Simulation summary

compound & system & functional & remark & mean Born effective charge of O along a [e] & mean Born effective charge of O along b [e] & mean Born effective charge of O along c [e] \\
\hline
(001)-oriented rock-salt SrO/BaO superlattice & repeat unit of 2 then 1 cation planes, zero applied stress, space group I4/mmm, axes a ≤ b of the pseudocubic cell & PBEsol on r²SCAN+rVV10 geometries & not checked against measurements & -2.56 & -2.56 & -2.54 \\
RP-phase Sr$_{4}$Ti$_{3}$O$_{10}$ & (001) film at -2% biaxial strain, space group Cmce, the ideal Ruddlesden-Popper cell's axes a ≤ b & PBEsol on r²SCAN+rVV10 geometries & not checked against measurements & -3.18 & -3.18 & -2.84 \\
rutile TiO2 with 2 Al for Ti and 1 O vacancy in 16 formula units & lowest arrangement found, (110) film clamped to the lattice of IrO2, space group Cm, the ideal rutile cell's axes a ≤ b & PBEsol on r²SCAN+rVV10 geometries & not checked against measurements; the rutile cell can't hold a distortion that may lower it; for one orientation of the dopants & -2.77 & -2.77 & -2.98 \\
rutile TiO2 with 1 Te for Ti in 8 formula units & stress-free, space group Cm, the ideal rutile cell's axes a ≤ b & PBEsol on r²SCAN+rVV10 geometries & not checked against measurements & -3.02 & -3.02 & -3.89 \\